crystal	symmetry	case	method	longitudinal modulus, as AMSET was given it [GPa]
CdMgTeSe	R3m	-	strained cells' stresses (r2SCAN+rVV10)	64
chalcopyrite SnMgP₂	-	-	strained cells' stresses (r2SCAN+rVV10)	103
AlCd₂AgS₄	I-42m	-	strained cells' stresses (r2SCAN)	89
Ga₂Cu₂SeS₃	C2	temperature: 900, bands: hse06, carriers: holes, doping: 19	strained cells' stresses (r2SCAN)	131
MgSb₄Te₇	P-3m1	-	strained cells' stresses (r2SCAN+rVV10)	59
Zn3Te2Se	Imm2	temperature: 900, bands: hse06, carriers: holes, doping: 19	strained cells' stresses (r2SCAN+rVV10)	92
GaScTe₃	Cmc2₁	-	strained cells' stresses (r2SCAN+rVV10)	50
orthorhombic GeS	Pnma	-	strained cells' stresses (r2SCAN+D4)	58